Computed values

RPBE gives a (121)-oriented surface of Zr3Cu4Si4 (space group #71) a RPBE ΔE_ads(*H) of -0.323 eV, an E_ads of CO (RPBE) of -1.00 eV and a H adsorption energy minus CO adsorption energy (RPBE) of 0.67 eV.
RPBE predicts that a (110)-oriented surface of CeNi2Cu2Al (space group #65) has a RPBE ΔE_ads(*H) of -0.65 eV, a RPBE ΔE_ads(*S) of -2.63 eV and a ΔE_H* − ΔE_S* (RPBE) of 1.97 eV.
RPBE predicts that a (103)-oriented surface of ZrNi5B2 (space group #71) has a RPBE ΔE_ads(*H) of -0.66 eV, a RPBE ΔE_ads(*O) of -1.21 eV and a ΔE_H* − ΔE_O* (RPBE) of 0.55 eV.
RPBE predicts that a (0001)-oriented surface of ZrB (space group #166) has a RPBE ΔE_ads(*H) of -1.06 eV.